Computed values

HSE06 (relaxed in HSE06) run on interstitial F in amorphous In-Ga-Zn oxide (In:Ga:Zn = 2:1:2), at a site where it rests at charge -1 as a fluoride ion, with F bonded to Zn at 2.07 Å, In at 2.12 Å, In at 2.48 Å, Fermi level at the conduction band minimum, against ½F2 (remark: a learned potential made the glass; not checked against measurements; one site in one model) finished: defect formation energy, q = -1 = -3.00 eV
HSE06-D3(BJ)//r2SCAN+rVV10 run on fluorinated α-Al2O3(0001) with 10.2 F/nm², reaction Al(HCOO)2* + F* + HCOOH(g) → Al(HCOO)3* + HF(g) at a top Al atom (originally bonded to 3 F and 3 O), for a reconstructed variant of the surface, lateral cell area 1.37 nm² (remark: not checked against measurements; the starting site has a lower form; the surface has many rebuilt forms, and lower ones may exist) finished: ΔE_rxn for the ligand-uptake step = 0.41 eV
r2SCAN+rVV10 run on regular-density glassy SiO2 (structure created by bond switching), one H2O molecule, transition state at a single cell's bottleneck: centre to nearest atom of the empty glass 2.4 Å, ring composition 8 Si and 8 O, shortest guest–glass separation H···O 1.85 Å (remark: the glass is a bond-switching model) finished: harmonic vibrational frequency of the guest's highest mode with the glass atoms frozen = 3800 1/cm, harmonic vibrational frequency of the guest's 2nd highest mode with the glass atoms frozen = 3730 1/cm, harmonic wavenumber ν̃ of the 3rd highest guest mode in a rigid glass matrix = 1640 1/cm, 4th highest harmonic eigenfrequency of the guest with the glass immobilised = 500 1/cm, 5th highest harmonic eigenfrequency of the guest with the glass immobilised = 410 1/cm, 6th highest harmonic eigenfrequency of the guest with the glass immobilised = 280 1/cm
ωB97M-V/C-PCM//B3LYP-D4 run on aqueous cleavage of the Sn-O bond of Sn(OH)3-OGa(OH)2(H2O) (a cluster model of an oxide of In, Ga, Zn or Sn, such as IGZO or ITO) by HF, 3 added explicit waters, c(etchant) = 1 mol/L, via initial addition of the new group to the metal (remark: this method missed its lab check; the metal has fewer neighbors than in many solids, so may react far more easily than its film; the metal may hold too few waters; ωB97M-V's barriers on metals are below measured ones; forms with a further bridge, which can be much lower, were left out) finished: activation free energy at 25 °C (largest rise from the reactants or any earlier minimum) = 55.6 kJ/mol, log10(k_Eyring/s⁻¹) per bond at 25 °C with 1 mol/L etchant = 3.1
B3LYP-D4/C-PCM with no outer waters run on [Ir(NH3)2(H2O)4]³⁺(aq), octahedral, S = 0 finished: length of the O–H bond to the most positive H atom = 0.975 Å, E_ZPE = 483.7 kJ/mol, CN_Ir = 6
DFT-PBEsol run on otherwise H-terminated Si(110), band of the twist of SiH2 bonded to two Si (mixed with the rock of SiH3 bonded to Si; one mode per cell) at the reacting site before the step Si2H5* → SiH* + SiH4(g) (at two bonded surface atoms (Si-Si2H5 and Si-H)), cell area 1.3 nm² finished: harmonic vibrational wavenumber ν̃ = 643 1/cm
DFT-PBEsol run on molybdenum (Im-3m), [0-11]-oriented step edge, as found on vicinal surfaces inclined toward (100), on the (211) face, vicinal (833), 9.9 Å terraces, step height 1 ML, no reconstruction, Mo site with CN = 13 for r_cut = 3.25 Å finished: displacement Δz from the ideal bulk site along the outward normal of the vicinal surface = 0.06 Å, average bond length change relative to bulk = -0.4 %, mean energy of the filled d states (EF set to zero) = -2.84 eV
transition-state theory on rev-vdW-DF2//r2SCAN+rVV10 run on bare TiSi2(001) in the C54 phase, reaction MoO2Cl2 → MoO2Cl* + Cl* at a full inhibitor layer of butanal (bound by butanal → C4H7O* + H*; 3.8 per nm²), less one molecule per cell,, cell footprint 1.57 nm², gas pressure set to 10 Pa (remark: not checked against measurements; an unconfirmed saddle; the inhibitors move aside, over an unknown barrier; the slab has a lower form; with estimated vibrations) finished: Arrhenius activation energy for reaction from the adsorbed state (400 °C) = 0.83 eV, log10 k_fwd (k_fwd in s⁻¹, adsorbed reactant) at 400 °C = 7.0, log10 of the forward turnover frequency in s⁻¹ at 400 °C, neglecting the reverse reaction = 4.2
RPBE//rev-vdW-DF2 run on CCHCHCCHC adsorbed on the Co (0001) facet (remark: the same calculation in rev-vdW-DF2 missed its lab check) finished: formation energy relative to CH4(g) and H2(g) = 9.38 eV
optB88-vdW//r2SCAN+rVV10 run on W (110), bare, reaction [C5H7O2]* + Mo(cht)(CO)3 → [C5H7O2]Mo(cht)(CO)2* + CO (Mo(cht)(CO)3 = tricarbonyl(cycloheptatriene)molybdenum) at a full inhibitor layer of acetylacetone (enol) (bound by Hacac → C5H7O2* + ½ H2; 2.7 per nm²), 1.48 nm² supercell (remark: not checked against measurements) finished: reaction energy from the separated reactants to the separated products = 1.97 eV
ωB97M-V//ωB97X-D3(BJ) run on gaseous CHCl2I, name: dichloroiodomethane finished: iodine 5p content of the orbital vacated by vertical electron removal = 89 %, chlorine 3p content of the orbital vacated by vertical electron removal = 11 %, rms radius of the orbital vacated by ionization without geometry relaxation = 1.7 Å
harmonic transition-state theory on optB88-vdW//rev-vdW-DF2 run on the reaction cyclo[CCCH2CHCHCCHCH]* → cyclo[CCCHCHCCHCHCH]* + H* on Rh(111) (remark: the same calculation in rev-vdW-DF2 missed its lab check on barriers) finished: base-10 logarithm of the forward reaction rate constant in s⁻¹ at 200 °C = 6.1, base-10 logarithm of the forward reaction rate constant in s⁻¹ at 300 °C = 7.4, base-10 logarithm of the forward reaction rate constant in s⁻¹ at 400 °C = 8.3, base-10 logarithm of the per-site reverse rate constant in s⁻¹ at 300 °C and unit coverages = 3.7
rev-vdW-DF2 run on SiHN(C(CH3)(NCH(CH3)2))(CH(CH3)2) adsorbed on Ni-terminated δ-Ni2Si(100) (axes b < a < c) finished: sum of net atomic Bader charges over the adsorbate = 0.38 e, change in work function due to adsorption of one adsorbate per 1.57 nm² = -1.34 eV, highest harmonic vibrational frequency of the adsorbate = 3067 1/cm
transition-state theory on optB88-vdW//r2SCAN+rVV10 run on amorphous Si3N4, surface groups: 4.3 NH2/nm² + 4.3 NH/nm², reaction N-H* + LaCp3 → N-La(C5H5)2* + CpH (LaCp3 = tris(cyclopentadienyl)lanthanum), cell footprint 1.16 nm², gas pressure set to 10 Pa (remark: not checked against measurements; its edge-sharing tetrahedra may be unusually reactive; one patch of a glass that a learned potential made; the slab has a lower form) finished: Arrhenius activation energy for desorption of the gaseous product at 250 °C = 0.54 eV, log10(k_des/s⁻¹) of the gaseous product at 250 °C = 11.4
LAK + Boltzmann transport with a constant relaxation time run on La3Pd4Ge4 (Immm), r2SCAN-relaxed structure, a < b < c (remark: the same calculation in r2SCAN missed its lab check on Hall coefficients for a constant mean free path; so anisotropic that a polycrystal's value can lie far from the mean) finished: ordinary Hall coefficient R0 at 295 K in a weak field parallel to a (negative for electron-like carriers) = 3.65 ×10⁻¹⁰ m³/C, low-field Hall coefficient R0 for H ∥ b at T = 295 K = 4.37 ×10⁻¹⁰ m³/C, ordinary Hall coefficient R0 in the low-field limit (T = 295 K, H ∥ c, negative for electrons) = -1.36 ×10⁻¹⁰ m³/C, ordinary ⟨RH⟩ (295 K, B → 0, orientation average) = 2.22 ×10⁻¹⁰ m³/C
DFT (r2SCAN) run on amorphous phase of InGaZnO4 (3 K/ps quench), O atom (bonded to 1 In and 2 Ga; 2.87 Å from the defect) at an O vacancy holding one H (charge +1; as H on metal; the missing O was bonded to 1 In, 1 Ga and 1 Zn; nearest metals In at 1.7 Å, Ga at 2.1 Å, Zn at 2.2 Å, Zn at 2.8 Å and Ga at 3.0 Å) (remark: not checked against measurements; a learned potential made the glass; without the cell's charged background, about 0.2 eV higher per unit of positive charge; with the core hole its sign may differ) finished: initial-state O 1s core-level binding energy shift relative to the O average in the defect-free film = 0.35 eV, defect-induced initial-state shift in the O 1s binding energy of the same atom = 0.09 eV
PBEsol ΔSCF on r2SCAN+rVV10 geometries run on hydroxylated monoclinic HfO2(-111) surface (2.3 terminal OH/nm², 2.3 bridging OH/nm²), C atom (in C9H17HfN2; bonded to 3 H and N; one of 4 alike) of the adsorbed product of the step O-H* + HfCp(NMe2)3 → O-Hf(C5H5)(NMe2)2* + HNMe2, coverage = 0.76/nm2 (remark: its lab check passed, but had no case like this; the product may have lower forms) finished: carbon 1s ionisation energy referred to the adsorbate-free surface's vacuum level after calibration against a single measured line = 290.18 eV
DFT (r2SCAN) run on Si0.5Ge0.5(100), with OH on each dimer's Si and H on its Ge, on alternate sides of the row, recoil ejection of OH from the surface, entire OH fragment knocked perpendicularly away from the surface, initially held by 1 O–Si bond with its O atom 0.57 Å lower than the highest atom, lateral cell area 1.22 nm², 0 K (remark: Bader's method divides the host's own bonds unreliably) finished: average Bader charge on the bonded Si neighbours prior to recoil = 1.16 e
ωB97M-V//r2SCAN+rVV10 run on β-ZrF4 (-111) facet, reaction Zr(CH3)3* + F* → Zr vacancy + ZrF(CH3)3(g) at a top Zr atom (originally bonded to 6 F), 1.80 nm² surface cell (remark: not checked against measurements) finished: desorption energy of the etching product = 1.96 eV
r2SCAN + Kubo-Greenwood on PBEsol geometries run on Os2Al3 (I4/mmm), anti-site disordering, long-range order parameter 0.75, where 1 is ordered and 0 random, begun with parallel moments, atoms at rest, averaged over directions (remark: not checked against measurements; the true value may be far higher, owing to localization; spin-orbit coupling, which is left out, would probably raise it; some moments ended antiparallel, which may not be the lowest order; this functional tends to overestimate metals' moments) finished: spin-up residual resistivity (spin parallel to the initial moments) = 770 uOhm cm, spin-resolved residual resistivity for spin opposite to the starting magnetization = 800 uOhm cm
DFT-PBEsol run on the Σ9 (221)[1-10] symmetric tilt grain boundary in rock-salt MgO (remark: not checked against measurements) finished: separation energy = 2.55 J/m^2
PBE0-D3(BJ)//ωB97X-D3(BJ) run on electron-induced dipolar dissociation of gaseous CHF2OCH3 into H⁻ and CH3OCF2⁺, parent molecule: difluoromethyl methyl ether (remark: not checked against measurements) finished: thermodynamic threshold energy at 0 K = 10.87 eV
B2GP-PLYP-D3(BJ)//ωB97X-D3(BJ) run on electron-impact production of Cl⁺ from gaseous BeCl with neutral Be and 2 free electrons in the final state (remark: not checked against measurements) finished: thermodynamic threshold energy at 0 K = 16.88 eV
r2SCAN+rVV10//rev-vdW-DF2 run on the reaction CHNH2* → CHNH* + H* on Ru(0001) (remark: the same calculation in rev-vdW-DF2 missed its lab check) finished: Ea from the adsorbed reactant = 1.03 eV